SrK2Cl4 (I-42d, #122)
functional: r²SCAN+rVV10
computed least direct gap: 6.00 eV